Calculations on the (001) surface plane of Ti$_{2}$Ta$_{3}$Mo$_{4}$ [I4/mmm, tetragonal] with DFT (LDA) yield a γ$_{surf}$ of 2.84 J m⁻².
Calculations on CuCd$_{2}$InSe$_{4}$ [Cm, monoclinic] with r2SCAN+rVV10 yield a net magnetic moment μ of 0.00 μB/atom.
With DFT-HSE06, we obtain for antifluorite K$_{2}$Te a calculated band gap of 2.99 eV.
With DFT-r2SCAN, we obtain for a neutral vacant O site in Ca$_{3}$MoO$_{6}$ [R$\bar{3}$, rhombohedral] a change in total supercell magnetisation on introducing a vacancy of 2 Bohr magnetons.